Relaxed structures from a DFT study of NH2NH adsorbed on Ir(111) precovered with 2.9 PF3 per nm²

They can include metastable forms and reference structures, such as a clean host or a free molecule. Learned potentials proposed many of the starting structures, and made any amorphous part.

A slab (F9H3Ir96N2P3), relaxed in rev-vdW-DF2 with the first 64 atoms held:
113
Lattice="10.9144 0 0 -5.4572 9.4522 0 0 0 27.5" pbc="T T F"
Ir 1.364 0.788 6
Ir 4.093 0.788 6
Ir 6.822 0.788 6
Ir 9.55 0.788 6
Ir 0 3.151 6
Ir 2.729 3.151 6
Ir 5.457 3.151 6
Ir 8.186 3.151 6
Ir -1.364 5.514 6
Ir 1.364 5.514 6
Ir 4.093 5.514 6
Ir 6.822 5.514 6
Ir -2.729 7.877 6
Ir 0 7.877 6
Ir 2.729 7.877 6
Ir 5.457 7.877 6
Ir 0 0 8.228
Ir 2.729 0 8.228
Ir 5.457 0 8.228
Ir 8.186 0 8.228
Ir -1.364 2.363 8.228
Ir 1.364 2.363 8.228
Ir 4.093 2.363 8.228
Ir 6.822 2.363 8.228
Ir -2.729 4.726 8.228
Ir 0 4.726 8.228
Ir 2.729 4.726 8.228
Ir 5.457 4.726 8.228
Ir -4.093 7.089 8.228
Ir -1.364 7.089 8.228
Ir 1.364 7.089 8.228
Ir 4.093 7.089 8.228
Ir 0 1.575 10.456
Ir 2.729 1.575 10.456
Ir 5.457 1.575 10.456
Ir 8.186 1.575 10.456
Ir -1.364 3.938 10.456
Ir 1.364 3.938 10.456
Ir 4.093 3.938 10.456
Ir 6.822 3.938 10.456
Ir -2.729 6.301 10.456
Ir 0 6.301 10.456
Ir 2.729 6.301 10.456
Ir 5.457 6.301 10.456
Ir -4.093 8.665 10.456
Ir -1.364 8.665 10.456
Ir 1.364 8.665 10.456
Ir 4.093 8.665 10.456
Ir 1.364 0.788 12.684
Ir 4.093 0.788 12.684
Ir 6.822 0.788 12.684
Ir 9.55 0.788 12.684
Ir 0 3.151 12.684
Ir 2.729 3.151 12.684
Ir 5.457 3.151 12.684
Ir 8.186 3.151 12.684
Ir -1.364 5.514 12.684
Ir 1.364 5.514 12.684
Ir 4.093 5.514 12.684
Ir 6.822 5.514 12.684
Ir -2.729 7.877 12.684
Ir 0 7.877 12.684
Ir 2.729 7.877 12.684
Ir 5.457 7.877 12.684
Ir 5.473 0.015 14.947
Ir -1.356 2.354 14.889
Ir 1.37 2.372 14.9
Ir 4.089 2.356 14.887
Ir 6.823 2.352 14.893
Ir 0.022 4.726 14.902
Ir 2.74 4.709 14.944
Ir 5.461 4.726 14.897
Ir 8.176 4.72 14.922
Ir -4.089 7.104 14.908
Ir -1.351 7.09 14.882
Ir 1.374 7.095 14.913
Ir 4.093 7.085 14.885
Ir -5.445 9.446 14.906
Ir -2.734 9.443 14.909
Ir 2.721 9.443 14.907
Ir 2.701 1.544 17.05
Ir -0.013 1.576 17.062
Ir 5.421 1.581 17.126
Ir 8.227 1.569 17.06
Ir -1.359 3.931 17.063
Ir 4.105 3.917 17.148
Ir 6.89 3.959 17.112
Ir -2.697 6.29 17.068
Ir -0.015 6.304 17.066
Ir 2.767 6.295 17.068
Ir 5.449 6.309 17.064
Ir -1.352 8.639 17.065
Ir 4.106 8.651 17.067
Ir 1.358 3.934 17.305
Ir -4.081 8.641 17.312
Ir 1.381 8.656 17.313
N 5.008 2.888 18.742
N 6.234 3.567 19.118
P 1.335 3.921 19.447
P -4.086 8.64 19.456
P 1.42 8.688 19.456
H 4.462 2.578 19.557
H 6.854 2.934 19.643
H 6.034 4.425 19.652
F 0.36 0.102 20.247
F 6.742 0.625 20.228
F 2.23 2.862 20.229
F 0.002 3.668 20.248
F 6.537 7.295 20.239
F 2.681 8.169 20.245
F -2.782 9.049 20.247
F 1.819 5.189 20.253
F 0.323 7.917 20.28

A slab (F9H3Ir96N2P3), relaxed in rev-vdW-DF2 with the first 64 atoms held:
113
Lattice="10.9144 0 0 -5.4572 9.4522 0 0 0 27.5" pbc="T T F"
Ir 1.364 0.788 6
Ir 4.093 0.788 6
Ir 6.822 0.788 6
Ir 9.55 0.788 6
Ir 0 3.151 6
Ir 2.729 3.151 6
Ir 5.457 3.151 6
Ir 8.186 3.151 6
Ir -1.364 5.514 6
Ir 1.364 5.514 6
Ir 4.093 5.514 6
Ir 6.822 5.514 6
Ir -2.729 7.877 6
Ir 0 7.877 6
Ir 2.729 7.877 6
Ir 5.457 7.877 6
Ir 0 0 8.228
Ir 2.729 0 8.228
Ir 5.457 0 8.228
Ir 8.186 0 8.228
Ir -1.364 2.363 8.228
Ir 1.364 2.363 8.228
Ir 4.093 2.363 8.228
Ir 6.822 2.363 8.228
Ir -2.729 4.726 8.228
Ir 0 4.726 8.228
Ir 2.729 4.726 8.228
Ir 5.457 4.726 8.228
Ir -4.093 7.089 8.228
Ir -1.364 7.089 8.228
Ir 1.364 7.089 8.228
Ir 4.093 7.089 8.228
Ir 0 1.575 10.456
Ir 2.729 1.575 10.456
Ir 5.457 1.575 10.456
Ir 8.186 1.575 10.456
Ir -1.364 3.938 10.456
Ir 1.364 3.938 10.456
Ir 4.093 3.938 10.456
Ir 6.822 3.938 10.456
Ir -2.729 6.301 10.456
Ir 0 6.301 10.456
Ir 2.729 6.301 10.456
Ir 5.457 6.301 10.456
Ir -4.093 8.665 10.456
Ir -1.364 8.665 10.456
Ir 1.364 8.665 10.456
Ir 4.093 8.665 10.456
Ir 1.364 0.788 12.684
Ir 4.093 0.788 12.684
Ir 6.822 0.788 12.684
Ir 9.55 0.788 12.684
Ir 0 3.151 12.684
Ir 2.729 3.151 12.684
Ir 5.457 3.151 12.684
Ir 8.186 3.151 12.684
Ir -1.364 5.514 12.684
Ir 1.364 5.514 12.684
Ir 4.093 5.514 12.684
Ir 6.822 5.514 12.684
Ir -2.729 7.877 12.684
Ir 0 7.877 12.684
Ir 2.729 7.877 12.684
Ir 5.457 7.877 12.684
Ir 0.005 0.006 14.902
Ir 5.466 0.011 14.913
Ir 8.182 0.021 14.928
Ir -1.365 2.366 14.869
Ir 1.359 2.358 14.911
Ir 4.108 2.361 14.902
Ir 6.815 2.357 14.915
Ir -2.724 4.721 14.893
Ir 2.725 4.725 14.88
Ir 5.463 4.734 14.896
Ir -1.349 7.082 14.913
Ir 1.356 7.088 14.912
Ir 4.103 7.089 14.897
Ir 6.814 7.081 14.913
Ir -2.716 9.44 14.892
Ir -0.019 4.73 14.952
Ir 6.806 3.961 17.041
Ir 0.069 1.535 17.114
Ir 2.743 1.566 17.067
Ir 8.229 1.558 17.148
Ir -1.377 3.903 17.128
Ir 1.414 3.925 17.066
Ir 4.082 3.942 17.06
Ir -2.718 6.296 17.071
Ir 2.746 6.286 17.059
Ir -4.065 8.654 17.069
Ir -1.372 8.662 17.069
Ir 1.394 8.661 17.069
Ir 4.096 8.651 17.059
Ir 5.457 1.567 17.309
Ir 0.016 6.289 17.306
Ir 5.466 6.299 17.311
N 9.097 2.617 18.746
N -0.59 1.935 19.12
P 5.445 1.592 19.449
P 0.049 6.28 19.451
P 5.468 6.313 19.455
H 0.032 2.569 19.642
H 8.556 2.93 19.564
H 10.121 1.081 19.659
F 6.342 2.657 20.223
F -0.098 4.897 20.231
F 6.773 5.904 20.242
F 1.316 6.792 20.233
F 5.183 7.661 20.235
F 5.93 0.33 20.264
F 4.114 1.851 20.251
F 4.457 5.404 20.253
F -1.041 7.066 20.273

A slab (F9H3Ir96N2P3), relaxed in rev-vdW-DF2 with the first 64 atoms held:
113
Lattice="10.9144 0 0 -5.4572 9.4522 0 0 0 27.5" pbc="T T F"
Ir 1.364 0.788 6
Ir 4.093 0.788 6
Ir 6.822 0.788 6
Ir 9.55 0.788 6
Ir 0 3.151 6
Ir 2.729 3.151 6
Ir 5.457 3.151 6
Ir 8.186 3.151 6
Ir -1.364 5.514 6
Ir 1.364 5.514 6
Ir 4.093 5.514 6
Ir 6.822 5.514 6
Ir -2.729 7.877 6
Ir 0 7.877 6
Ir 2.729 7.877 6
Ir 5.457 7.877 6
Ir 0 0 8.228
Ir 2.729 0 8.228
Ir 5.457 0 8.228
Ir 8.186 0 8.228
Ir -1.364 2.363 8.228
Ir 1.364 2.363 8.228
Ir 4.093 2.363 8.228
Ir 6.822 2.363 8.228
Ir -2.729 4.726 8.228
Ir 0 4.726 8.228
Ir 2.729 4.726 8.228
Ir 5.457 4.726 8.228
Ir -4.093 7.089 8.228
Ir -1.364 7.089 8.228
Ir 1.364 7.089 8.228
Ir 4.093 7.089 8.228
Ir 0 1.575 10.456
Ir 2.729 1.575 10.456
Ir 5.457 1.575 10.456
Ir 8.186 1.575 10.456
Ir -1.364 3.938 10.456
Ir 1.364 3.938 10.456
Ir 4.093 3.938 10.456
Ir 6.822 3.938 10.456
Ir -2.729 6.301 10.456
Ir 0 6.301 10.456
Ir 2.729 6.301 10.456
Ir 5.457 6.301 10.456
Ir -4.093 8.665 10.456
Ir -1.364 8.665 10.456
Ir 1.364 8.665 10.456
Ir 4.093 8.665 10.456
Ir 1.364 0.788 12.684
Ir 4.093 0.788 12.684
Ir 6.822 0.788 12.684
Ir 9.55 0.788 12.684
Ir 0 3.151 12.684
Ir 2.729 3.151 12.684
Ir 5.457 3.151 12.684
Ir 8.186 3.151 12.684
Ir -1.364 5.514 12.684
Ir 1.364 5.514 12.684
Ir 4.093 5.514 12.684
Ir 6.822 5.514 12.684
Ir -2.729 7.877 12.684
Ir 0 7.877 12.684
Ir 2.729 7.877 12.684
Ir 5.457 7.877 12.684
Ir 5.456 0.011 14.946
Ir -1.354 2.355 14.882
Ir 1.367 2.372 14.907
Ir 4.092 2.357 14.885
Ir 6.822 2.351 14.896
Ir 0.015 4.725 14.904
Ir 2.74 4.709 14.947
Ir 5.452 4.726 14.9
Ir 8.178 4.716 14.92
Ir -4.091 7.092 14.882
Ir -1.354 7.1 14.9
Ir 1.372 7.085 14.892
Ir 4.092 7.098 14.91
Ir -2.714 9.446 14.911
Ir 2.736 9.441 14.909
Ir 5.454 9.446 14.909
Ir 2.694 1.545 17.054
Ir -0.005 1.577 17.064
Ir 5.446 1.576 17.137
Ir 8.218 1.571 17.063
Ir -1.359 3.931 17.062
Ir 4.107 3.915 17.141
Ir 6.896 3.959 17.116
Ir -2.729 6.293 17.062
Ir 0.015 6.297 17.069
Ir 2.737 6.301 17.073
Ir 5.482 6.307 17.062
Ir -4.077 8.642 17.065
Ir 1.381 8.653 17.072
Ir 1.362 3.934 17.32
Ir -1.352 8.643 17.316
Ir 4.105 8.653 17.315
N 5.017 2.884 18.735
N 6.233 3.578 19.119
H 4.466 2.574 19.546
P 1.281 3.957 19.46
P -1.355 8.57 19.457
P 4.134 8.674 19.458
H 6.861 2.958 19.649
H 6.018 4.436 19.646
F 0.01 3.424 20.226
F 1.435 5.316 20.243
F -2.371 7.645 20.233
F -0.054 8.142 20.237
F 5.356 9.316 20.222
F 3.818 0.446 20.282
F 2.358 3.139 20.295
F 4.09 7.314 20.259
F 2.989 9.414 20.257

A slab (F9H3Ir96N2P3), relaxed in rev-vdW-DF2 with the first 64 atoms held:
113
Lattice="10.9144 0 0 -5.4572 9.4522 0 0 0 27.5" pbc="T T F"
Ir 1.364 0.788 6
Ir 4.093 0.788 6
Ir 6.822 0.788 6
Ir 9.55 0.788 6
Ir 0 3.151 6
Ir 2.729 3.151 6
Ir 5.457 3.151 6
Ir 8.186 3.151 6
Ir -1.364 5.514 6
Ir 1.364 5.514 6
Ir 4.093 5.514 6
Ir 6.822 5.514 6
Ir -2.729 7.877 6
Ir 0 7.877 6
Ir 2.729 7.877 6
Ir 5.457 7.877 6
Ir 0 0 8.228
Ir 2.729 0 8.228
Ir 5.457 0 8.228
Ir 8.186 0 8.228
Ir -1.364 2.363 8.228
Ir 1.364 2.363 8.228
Ir 4.093 2.363 8.228
Ir 6.822 2.363 8.228
Ir -2.729 4.726 8.228
Ir 0 4.726 8.228
Ir 2.729 4.726 8.228
Ir 5.457 4.726 8.228
Ir -4.093 7.089 8.228
Ir -1.364 7.089 8.228
Ir 1.364 7.089 8.228
Ir 4.093 7.089 8.228
Ir 0 1.575 10.456
Ir 2.729 1.575 10.456
Ir 5.457 1.575 10.456
Ir 8.186 1.575 10.456
Ir -1.364 3.938 10.456
Ir 1.364 3.938 10.456
Ir 4.093 3.938 10.456
Ir 6.822 3.938 10.456
Ir -2.729 6.301 10.456
Ir 0 6.301 10.456
Ir 2.729 6.301 10.456
Ir 5.457 6.301 10.456
Ir -4.093 8.665 10.456
Ir -1.364 8.665 10.456
Ir 1.364 8.665 10.456
Ir 4.093 8.665 10.456
Ir 1.364 0.788 12.684
Ir 4.093 0.788 12.684
Ir 6.822 0.788 12.684
Ir 9.55 0.788 12.684
Ir 0 3.151 12.684
Ir 2.729 3.151 12.684
Ir 5.457 3.151 12.684
Ir 8.186 3.151 12.684
Ir -1.364 5.514 12.684
Ir 1.364 5.514 12.684
Ir 4.093 5.514 12.684
Ir 6.822 5.514 12.684
Ir -2.729 7.877 12.684
Ir 0 7.877 12.684
Ir 2.729 7.877 12.684
Ir 5.457 7.877 12.684
Ir 2.723 0.009 14.914
Ir 5.454 0.004 14.88
Ir -1.349 2.357 14.892
Ir 1.377 2.355 14.911
Ir 6.823 2.37 14.91
Ir 0.003 4.738 14.912
Ir 2.735 4.725 14.894
Ir 5.454 4.725 14.869
Ir 8.183 4.72 14.902
Ir -1.36 7.081 14.898
Ir 1.361 7.08 14.895
Ir 4.095 7.099 14.917
Ir 6.803 7.083 14.927
Ir 2.737 9.44 14.901
Ir 5.452 9.439 14.913
Ir 4.079 2.379 14.95
Ir 2.704 6.306 17.043
Ir 5.494 1.539 17.062
Ir 0 1.584 17.065
Ir 8.202 1.565 17.07
Ir -1.342 3.919 17.065
Ir 1.371 3.936 17.071
Ir 6.892 3.896 17.113
Ir 4.115 3.965 17.132
Ir -2.715 6.305 17.064
Ir 5.494 6.269 17.141
Ir -4.079 8.639 17.073
Ir -1.348 8.66 17.059
Ir 1.351 8.671 17.056
Ir 2.745 1.569 17.3
Ir 0.006 6.297 17.309
Ir 4.101 8.666 17.318
N 5.013 4.99 18.742
N 6.216 4.269 19.119
P 2.773 1.591 19.444
P -0.001 6.303 19.453
P 4.017 8.759 19.456
H 5.978 3.414 19.643
H 4.485 5.325 19.558
H 6.853 4.874 19.657
F 10.389 0.318 20.247
F 4.078 2.105 20.203
F 1.744 2.475 20.247
F -1.013 5.375 20.238
F 1.303 5.891 20.244
F -0.301 7.635 20.24
F 2.661 9.098 20.189
F 2.596 0.259 20.265
F 4.37 7.472 20.324

A slab (F9H3Ir96N2P3), relaxed in rev-vdW-DF2 with the first 64 atoms held:
113
Lattice="10.9144 0 0 -5.4572 9.4522 0 0 0 27.5" pbc="T T F"
Ir 1.364 0.788 6
Ir 4.093 0.788 6
Ir 6.822 0.788 6
Ir 9.55 0.788 6
Ir 0 3.151 6
Ir 2.729 3.151 6
Ir 5.457 3.151 6
Ir 8.186 3.151 6
Ir -1.364 5.514 6
Ir 1.364 5.514 6
Ir 4.093 5.514 6
Ir 6.822 5.514 6
Ir -2.729 7.877 6
Ir 0 7.877 6
Ir 2.729 7.877 6
Ir 5.457 7.877 6
Ir 0 0 8.228
Ir 2.729 0 8.228
Ir 5.457 0 8.228
Ir 8.186 0 8.228
Ir -1.364 2.363 8.228
Ir 1.364 2.363 8.228
Ir 4.093 2.363 8.228
Ir 6.822 2.363 8.228
Ir -2.729 4.726 8.228
Ir 0 4.726 8.228
Ir 2.729 4.726 8.228
Ir 5.457 4.726 8.228
Ir -4.093 7.089 8.228
Ir -1.364 7.089 8.228
Ir 1.364 7.089 8.228
Ir 4.093 7.089 8.228
Ir 0 1.575 10.456
Ir 2.729 1.575 10.456
Ir 5.457 1.575 10.456
Ir 8.186 1.575 10.456
Ir -1.364 3.938 10.456
Ir 1.364 3.938 10.456
Ir 4.093 3.938 10.456
Ir 6.822 3.938 10.456
Ir -2.729 6.301 10.456
Ir 0 6.301 10.456
Ir 2.729 6.301 10.456
Ir 5.457 6.301 10.456
Ir -4.093 8.665 10.456
Ir -1.364 8.665 10.456
Ir 1.364 8.665 10.456
Ir 4.093 8.665 10.456
Ir 1.364 0.788 12.684
Ir 4.093 0.788 12.684
Ir 6.822 0.788 12.684
Ir 9.55 0.788 12.684
Ir 0 3.151 12.684
Ir 2.729 3.151 12.684
Ir 5.457 3.151 12.684
Ir 8.186 3.151 12.684
Ir -1.364 5.514 12.684
Ir 1.364 5.514 12.684
Ir 4.093 5.514 12.684
Ir 6.822 5.514 12.684
Ir -2.729 7.877 12.684
Ir 0 7.877 12.684
Ir 2.729 7.877 12.684
Ir 5.457 7.877 12.684
Ir 2.736 0.013 14.918
Ir -1.361 2.374 14.898
Ir 1.358 2.365 14.89
Ir 4.089 2.357 14.902
Ir 6.83 2.362 14.888
Ir -2.71 4.724 14.905
Ir 0.011 4.71 14.943
Ir 2.714 4.716 14.922
Ir 5.47 4.741 14.896
Ir -1.353 7.081 14.898
Ir 1.371 7.096 14.914
Ir 4.104 7.079 14.901
Ir 6.822 7.078 14.907
Ir -5.454 9.448 14.892
Ir 0.015 9.446 14.907
Ir 2.724 9.441 14.909
Ir -0.014 1.533 17.047
Ir 4.146 3.941 17.036
Ir 5.477 1.593 17.07
Ir 8.191 1.577 17.057
Ir 6.835 3.918 17.062
Ir -2.695 6.316 17.069
Ir 0.009 6.31 17.07
Ir 2.747 6.297 17.066
Ir -4.075 8.672 17.066
Ir -1.367 8.653 17.069
Ir 4.12 8.675 17.063
Ir 2.74 1.568 17.154
Ir 1.428 3.935 17.18
Ir -1.354 3.927 17.3
Ir 5.479 6.308 17.306
Ir 1.372 8.666 17.305
N 1.844 3.492 19.136
N 2.427 2.162 19.183
P 5.459 6.343 19.45
P -1.415 3.827 19.452
H 2.547 4.135 19.523
P 1.351 8.685 19.454
H 1.739 1.525 19.606
H 3.299 2.142 19.729
F 7.816 0.154 20.239
F -0.801 2.583 20.205
F 8.103 3.816 20.185
F 4.806 5.136 20.248
F 4.711 7.503 20.213
F 0.039 9.124 20.219
F -0.74 4.962 20.304
F 6.809 6.412 20.258
F 1.613 7.351 20.252

A slab (F9Ir96P3), relaxed in rev-vdW-DF2 with the first 64 atoms held:
108
Lattice="10.9144 0 0 -5.4572 9.4522 0 0 0 27.5" pbc="T T F"
Ir 1.364 0.788 6
Ir 4.093 0.788 6
Ir 6.822 0.788 6
Ir 9.55 0.788 6
Ir 0 3.151 6
Ir 2.729 3.151 6
Ir 5.457 3.151 6
Ir 8.186 3.151 6
Ir -1.364 5.514 6
Ir 1.364 5.514 6
Ir 4.093 5.514 6
Ir 6.822 5.514 6
Ir -2.729 7.877 6
Ir 0 7.877 6
Ir 2.729 7.877 6
Ir 5.457 7.877 6
Ir 0 0 8.228
Ir 2.729 0 8.228
Ir 5.457 0 8.228
Ir 8.186 0 8.228
Ir -1.364 2.363 8.228
Ir 1.364 2.363 8.228
Ir 4.093 2.363 8.228
Ir 6.822 2.363 8.228
Ir -2.729 4.726 8.228
Ir 0 4.726 8.228
Ir 2.729 4.726 8.228
Ir 5.457 4.726 8.228
Ir -4.093 7.089 8.228
Ir -1.364 7.089 8.228
Ir 1.364 7.089 8.228
Ir 4.093 7.089 8.228
Ir 0 1.575 10.456
Ir 2.729 1.575 10.456
Ir 5.457 1.575 10.456
Ir 8.186 1.575 10.456
Ir -1.364 3.938 10.456
Ir 1.364 3.938 10.456
Ir 4.093 3.938 10.456
Ir 6.822 3.938 10.456
Ir -2.729 6.301 10.456
Ir 0 6.301 10.456
Ir 2.729 6.301 10.456
Ir 5.457 6.301 10.456
Ir -4.093 8.665 10.456
Ir -1.364 8.665 10.456
Ir 1.364 8.665 10.456
Ir 4.093 8.665 10.456
Ir 1.364 0.788 12.684
Ir 4.093 0.788 12.684
Ir 6.822 0.788 12.684
Ir 9.55 0.788 12.684
Ir 0 3.151 12.684
Ir 2.729 3.151 12.684
Ir 5.457 3.151 12.684
Ir 8.186 3.151 12.684
Ir -1.364 5.514 12.684
Ir 1.364 5.514 12.684
Ir 4.093 5.514 12.684
Ir 6.822 5.514 12.684
Ir -2.729 7.877 12.684
Ir 0 7.877 12.684
Ir 2.729 7.877 12.684
Ir 5.457 7.877 12.684
Ir -1.354 2.352 14.897
Ir 1.371 2.371 14.911
Ir 4.089 2.352 14.895
Ir 6.826 2.352 14.887
Ir -2.722 4.73 14.899
Ir 0.02 4.724 14.909
Ir 2.718 4.721 14.911
Ir 5.458 4.729 14.895
Ir -4.087 7.105 14.91
Ir -1.357 7.089 14.892
Ir 1.37 7.095 14.911
Ir 4.094 7.087 14.891
Ir -5.443 9.448 14.914
Ir -2.735 9.446 14.916
Ir 0.011 9.441 14.909
Ir 2.724 9.44 14.913
Ir -0.014 1.578 17.067
Ir 2.762 1.568 17.067
Ir 5.464 1.591 17.069
Ir 8.195 1.59 17.069
Ir -1.377 3.928 17.07
Ir 4.131 3.928 17.074
Ir 6.833 3.93 17.07
Ir -2.708 6.273 17.074
Ir -0.012 6.299 17.07
Ir 2.763 6.296 17.064
Ir 5.458 6.277 17.067
Ir -1.347 8.65 17.066
Ir 4.109 8.65 17.07
Ir 1.377 3.93 17.296
Ir -4.08 8.653 17.296
Ir 1.38 8.658 17.306
P 1.405 3.934 19.452
P -4.089 8.642 19.452
P 1.375 8.677 19.461
F 0.423 0.183 20.222
F 6.468 0.551 20.219
F 2.106 2.751 20.215
F 0.049 3.935 20.243
F 2.105 5.122 20.209
F 6.428 7.327 20.212
F 0.409 7.708 20.234
F 2.7 8.336 20.234
F -2.758 8.955 20.226
